DFT results

When MgCdZn2S4 (space group No. 160) (under uniaxial strain of -1.2% in the [11-20] direction) is calculated with HSE06, the calculated band gap is 2.8 eV.

We ran PBEsol on MgCdZn2Te3S (space group No. 8) and found that its calculated band gap is 1.0 eV.

When Au2SbAsS4 (space group No. 1) (biaxially strained by -3% in the (010) plane, cell otherwise fixed) is calculated with HSEsol, the calculated band gap is 1.5 eV.

When SnBi2Te4 (space group R-3m) is calculated with r2SCAN+SOC, the calculated band gap is 0.0 eV.

When NbRu2Al (space group No. 225) ((001) in-plane biaxial strain of +1.5%) is calculated with HSE06 (remark: doubtful), the calculated band gap is 0.2 eV.

When LiBSiO4 (space group No. 82) is calculated with HSE06, the calculated band gap is 8.6 eV.

We ran OFR2 on Sr2PtPd3 (space group No. 166) and found that its calculated band gap is 0.0 eV.

We ran SCAN0 on Mg4ZnS3Se2 (space group No. 160) and found that its calculated band gap is 4.3 eV.

We ran HSE12s+SOC on NiCuAl2 (space group R3m) and found that its calculated band gap is 0.0 eV.

We ran HSE06 on NiSi2 (space group Fm-3m) (+2.25% biaxial strain in the (110) plane) and found that its calculated band gap is 0.0 eV.

We ran HSE06 on zinc(II) selenide (space group No. 156) (lattice fixed to that of ZnS) and found that its calculated band gap is 3.2 eV. Experimentally, unstrained ZnSe (phase not stated) has a band gap of 2.82 eV (direct, low temperature).

We ran LDA on vanadium diarsenide (space group No. 12) and found that its calculated band gap is 0.0 eV.

When RbMgH2F (space group No. 123) (under uniaxial strain of +0.75% in the [110] direction) is calculated with HSE06, the calculated band gap is 3.8 eV.

We ran HISS on Ca2Au (space group Cmce) (+1% uniaxial strain along [100], other dimensions held) and found that its calculated band gap is 0.0 eV.

When Mg2BeS3 (space group Cc) is calculated with HSE06, the calculated band gap is 4.4 eV.

When RbKPdBr4 (space group No. 47) (at p = 1.5 GPa) is calculated with HSE06, the calculated band gap is 2.6 eV.

We ran WC on KNaCu2Te2 (space group No. 12) and found that its calculated band gap is 0.5 eV.

When ordered Si0.5Sn0.5 (space group No. 69) ((010) in-plane biaxial strain of -0.8%) is calculated with optB86b-vdW, the calculated band gap is 0.0 eV.

We ran HSE06 on In2GaAl2N5 (space group No. 160) (under uniaxial strain of -1% in the [1-100] direction) and found that its calculated band gap is 1.9 eV.

When RbLi2ScAs2 (space group No. 164) (lattice fixed to that of RbLi2ScSb2) is calculated with HSE06, the calculated band gap is 1.3 eV.

When NiIn (space group No. 194) is calculated with LDA, the calculated band gap is 0.0 eV.

We ran HSEsol+SOC on W3Te (space group No. 223) and found that its calculated band gap is 0.0 eV.

When β-zirconium nitride bromide is calculated with LDA, the calculated band gap is 1.4 eV.

We ran optPBE-vdW on PdCu2 (space group No. 12) and found that its calculated band gap is 0.0 eV.